When CdBiSbTe (R3m) is calculated with SCAN0, the calculated band gap Eg is 1.03 eV.

We ran hybrid DFT (HSE06) on monoclinic Ti₃ZrHf₂N₆ (C2/m) and found that its calculated band gap Eg is 0.00 eV.